α-Al2O3 in R-3c, F_O–V_Al center, charge 0, spin 1, about C1 symmetry, nucleus: F with 3 Al at 1.85 to 2.06 Å, part of the defect, 3.1 Å from the atom with the most spin | HSE06 | atomic spin population (Voronoi partitioning) 0.003 electrons | p-projected spin magnetization within the atom's PAW sphere 0.002 electrons
one Ti atom on suspended single-layer h-BN with a 21.8° tilt GB made of 5-7 rings, N-N bonded, adsorption site on approach from below | r²SCAN+rVV10 | net Bader charge of Ti 0.40 e | Hirshfeld atomic spin moment, Ti 3.22 Bohr magnetons | M_tot 4 Bohr magnetons | distance of closest approach between Ti and N atoms 2.39 angstrom | distance of closest approach between Ti and B atoms 2.45 angstrom
Ir in Fm-3m, Ir interstitial at the (1/2)⟨110⟩ dislocation of 60° character, slip vector 1/2⟨110⟩ on (111), line sense along ⟨110⟩, one defect per 8.1 Å of dislocation length | RPBE on PBEsol geometries (remark: the same calculation in r2SCAN missed its lab check in other metals; may not be converged with the cell's size) | binding energy to the dislocation (positive = attractive) 6.98 eV
monoclinic HfO2 in P21/c, C on O's site next to Ta on Hf's site, charge -2, at a 4-fold site of O, C1 symmetry, local vibrational mode: the only one | r2SCAN (remark: may lie within the host's longitudinal optical band) | fraction of the mode's kinetic energy localized on the defect's C atom 0.78 | modal KE fraction (O neighbour, 2.68 Å from defect C) 0.02
single substitutional Ag impurity in the surface plane of Cu(110) | rev-vdW-DF2 | height of the silver atom over the uppermost atoms of the pristine surface 0.31 angstrom | off-site relaxation distance of silver 0.31 angstrom | nearest-neighbor Ag–Cu distance 2.62 angstrom | net Bader charge of Ag -0.10 e | maximum host-atom displacement 0.05 angstrom
gaseous Ni(NH2NH)Cl | r²SCAN-D4//ωB97X-D3(BJ) (remark: a ground state's spin is unsure) | E(singlet) − E(triplet) -6.2 kJ mol⁻¹
gas-phase ion-pair formation e⁻ + InH2Me → InHMe⁺ + H⁻ + e⁻ | PBE0-D3(BJ)//ωB97X-D3(BJ) (remark: not checked against measurements) | thermochemical threshold at 0 K 8.54 eV
Si, interstitial vanadium atom, net magnetization 4 μB (q = +1), 5 μB (q = 0) | HSE06 (remark: the spin is unsure; this level is far from its measurements; such values missed their lab check) | photoluminescence linewidth at 0 K for recombination of a conduction-band electron with the defect in charge state +1 0.07 eV | emission linewidth at 0 K for hole capture by the 0 charge state 0.07 eV